DFT results

r²SCAN gives Pb$_{2}$MgReO$_{6}$ (space group Fm-3m) a reflectance (λ = 450 nm) of 27 %, a reflectance (λ = 550 nm) of 22 %, a reflectance (λ = 633 nm) of 19 % and a reflectance (λ = 650 nm) of 19 %. r²SCAN predicts that PuOs$_{3}$B$_{2}$ (space group P6/mmm) has a mass per unit volume of 17.4 g cm⁻³.